Calculated properties

According to r2SCAN+rVV10, the reaction C3H8(g) → CH(CH3)2* + H* (dissociative adsorption; CH(CH3)2 goes to the Al atom and H to the N atom) at two bonded surface atoms (bare Al and bare N) on adsorbate-free AlN(11-20) (slab area 1.07 nm² per cell) has a TS bond length of the new C-Al bond of 2.16 Å, a TS bond length of the new H-N bond of 1.32 Å, a TS bond length of the scissile C-H bond of 1.49 Å and a TS imaginary frequency (lower bound) of 1445 cm-1.